DFT results

With r2SCAN, we obtain for [001](110) slip in tetragonal GeO2 [P42/mnm] (slip between atomic layers separated by 0.70 Å) (remark: not checked against measurements) an unstable stacking-fault energy, relaxed only along the normal of 2160 mJ/m², a fractional slip displacement at the energy maximum, relaxed only along the plane normal of 0.5 and a maximum restoring stress, relaxation along the plane normal only of 33.07 GPa.
With PBEsol, we obtain for a single copper adatom on a bare MgO(100) surface (remark: the same calculation in r2SCAN+rVV10 missed its lab check on metal adatoms) an energy change on adsorbing an isolated atom on the surface (negative if bound) of -1.227 eV.
With optB88-vdW//rev-vdW-DF2, we obtain for the reaction SiIOC(CH3)(CHC(CH3)(O))* → acac* + SiI* on Ni/Si-terminated NiSi(111) (acac: acetylacetonate) (remark: the same calculation in rev-vdW-DF2 missed its lab check; the barrier may be too low, as DFT didn't follow the whole path) an intrinsic activation energy of the surface step, from the adsorbed reactant of 0.56 eV.
Calculations on an adsorbate layer of Al(CH3) on Al3Ta(110) with Al termination (periodic surface cell of 1.4 square nanometres) with optB88-vdW//rev-vdW-DF2 (remark: not checked against measurements) yield an E_f per adsorbate at 0.7 nm⁻² (average, referenced to Al(s), CH4(g) and H2(g)) of 0.58 eV, an E_f per adsorbate at 5.7 nm⁻² (average, referenced to Al(s), CH4(g) and H2(g)) of 0.13 eV, an E_f per adsorbate at 8.6 nm⁻² (average, referenced to Al(s), CH4(g) and H2(g)) of 0.12 eV, an E_f per adsorbate at 9.3 nm⁻² (average, referenced to Al(s), CH4(g) and H2(g)) of 0.20 eV, an E_f per adsorbate at 10.0 nm⁻² (average, referenced to Al(s), CH4(g) and H2(g)) of 0.30 eV and an E_f per adsorbate at 11.5 nm⁻² (average, referenced to Al(s), CH4(g) and H2(g)) of 0.52 eV.